First-principles data

r²SCAN+rVV10 run on polar orthorhombic (Pca21) ZrO2 with Sr on 6.25% of the cation sites and compensating vacancies on 3.12% of the O sites, clamped to the polar phase's (001) plane at -2% biaxial strain, in its own lowest orientation, one quasi-random Zr30Sr2O62 cell finished: mean qB(Sr) = 1.60 e, mean qB(Zr) = 2.68 e, mean qB(O) = -1.35 e